Calculated properties

| formula | symmetry | system | method | remark | result |
|---|---|---|---|---|---|
| Ge | Fd-3m | interstitial Li at the intrinsic stacking fault on (111), charge +1 | r2SCAN (VASP) | - | Bader charge on Li at the most stable fault site 0.9 e; closest lithium–germanium contact at the energetically preferred site inside the fault 2.673 angstrom; QTAIM charge of Li at a site remote from the fault 0.9 e; distance from Li to its nearest Ge neighbor in the bulk-like region far from the fault 2.542 angstrom |
| GaAs (gallium monoarsenide) | #216 | Li interstitial at the (111) ISF, q = +1 | r2SCAN (VASP) | a relaxation didn't converge | Bader charge on Li at the most stable fault site 0.9 e; closest lithium–arsenic contact at the energetically preferred site inside the fault 2.660 angstrom; QTAIM charge of Li at a site remote from the fault 0.9 e; distance from Li to its nearest As neighbor in the bulk-like region far from the fault 2.501 angstrom |
| interstitial Li in amorphous InGaZnO4 | - | net charge +1, mean of per-cell minimum-energy sites | DFT-r2SCAN | a learned potential made the glass | QB(Li) 0.90 e; total spin moment M_tot 0 Bohr magnetons |
| interstitial Li in amorphous WO3 | - | in charge state +1, mean value across supercells | DFT-r2SCAN | a learned potential made the glass | Bader charge on the lithium (Li) atom at the migration transition state 0.94 e; total magnetic moment at the transition state of migration 0 Bohr magnetons; first-neighbor distance of Li at the saddle point for migration 1.92 angstrom; transition-state strain energy of the glass matrix for migration -0.03 eV |
| InGaZnO4 | P2/m | Li on Zn's site next to a vacancy of O, Ga and Zn ordered in rows, charge +1, on the O site with 1 Zn at 1.98 Å and 3 In at 2.15 to 2.17 Å, atom: Li with 4 O at 1.91 to 1.97 Å, part of the defect | DFT-r2SCAN | - | Li Bader charge q (ground state) 0.85 e |
| one Li atom on free-standing monolayer 1H-WSe2 with two neighbouring Se vacancies in the upper face | - | where it lands from above | r2SCAN+rVV10 | - | QB(Li) 0.91 e; atomic moment of lithium by Hirshfeld analysis 0.02 Bohr magnetons; total spin moment M_tot 1 Bohr magnetons; minimum Li–W distance 2.91 angstrom |
| interstitial Li in amorphous Zr2Al2O7 | - | net charge 0, mean of per-cell minimum-energy sites | DFT-r2SCAN | a learned potential made the glass; charge or spin leaves the guest in some cells | QB(Li) 0.90 e; total spin moment M_tot 1 Bohr magnetons |
| one Li atom on free-standing monolayer 1H-WS2 with O in place of one S of the upper face | - | where it lands from above | r2SCAN+rVV10 | - | QB(Li) 0.92 e; minimum Li–O distance 1.86 angstrom; minimum Li–W distance 2.83 angstrom |